r²SCAN on HSE06 geometries gives Hᵢ-Feᵢ in silicon-I (charge +2, spin 3/2, about Cs symmetry, nucleus: Si with 1 H at 1.59 Å, 3 Si at 2.34 to 2.41 Å and 1 Fe at 2.47 Å, 2.47 Å from the atom with the most spin) a net spin on the atom (in its Voronoi cell) of 0.008 electrons.

r²SCAN on HSE06 geometries predicts that V_C-F_C in 4H-silicon carbide (4H polytype, charge 0, spin 1/2, on the quasi-cubic site of C and the quasi-cubic site of C, about C1 symmetry, nucleus: C with 4 Si at 1.86 to 1.89 Å, 4.57 Å from the atom with the most spin) has a net spin on the atom (in its Voronoi cell) of 0.012 electrons.